{"formula": "FeCo3Pd3", "sg": "Imm2", "xc": "MACE-MPA-0 (machine-learned potential)", "bulk modulus B [GPa]": 164}
{"formula": "AgIn3As2S2", "sg": "P-4m2", "xc": "BEEF-vdW", "bulk modulus B [GPa]": 45}
{"formula": "D022-Mn3Ga", "sg": "I4/mmm", "xc": "r2SCAN", "remark": "not the ground state", "bulk modulus B [GPa]": 106}
{"formula": "Ti2Co3Ga", "sg": "R-3m", "xc": "PBEsol", "bulk modulus B [GPa]": 204}
{"formula": "PtAg3", "sg": "P63/mmc", "case": "starting from the P63/mmc structure", "xc": "HSE06", "bulk modulus B [GPa]": 103}
{"formula": "Na2SiMoN4", "sg": "I-4", "case": "cell parameters taken from Na2GeMoN4", "xc": "PBEsol", "bulk modulus B [GPa]": 65}
{"formula": "Hf2VRu", "sg": "P4/mmm", "case": "cell parameters taken from Hf2TaRu", "xc": "PBEsol", "bulk modulus B [GPa]": 129}
{"formula": "Ga2Al3BN6", "sg": "R3", "xc": "PET-OMat-S (machine-learned potential)", "bulk modulus B [GPa]": 198}
{"formula": "RhSBr", "sg": "P3m1", "xc": "BEEF-vdW", "bulk modulus B [GPa]": 27}
{"formula": "Ca2MgS3", "sg": "P-3m1", "xc": "WC", "bulk modulus B [GPa]": 66}
{"formula": "MnFeSn", "sg": "Pnma", "xc": "r2SCAN", "remark": "doubtful", "bulk modulus B [GPa]": 97}
{"formula": "CaAgAs", "sg": "P-6m2", "xc": "r2SCAN", "bulk modulus B [GPa]": 60}
{"formula": "Zr3Ni4", "sg": "I4/mmm", "xc": "MACE-MPA-0 (machine-learned potential)", "bulk modulus B [GPa]": 111}
{"formula": "MnFeNi6", "sg": "P4/mmm", "xc": "MEAM (force field)", "bulk modulus B [GPa]": 180}
{"formula": "HfFeBC", "sg": "P4/nmm", "xc": "PBEsol", "remark": "not the ground state", "bulk modulus B [GPa]": 251}
{"formula": "niobium gallium carbide", "sg": "R3m", "xc": "r2SCAN", "bulk modulus B [GPa]": 190}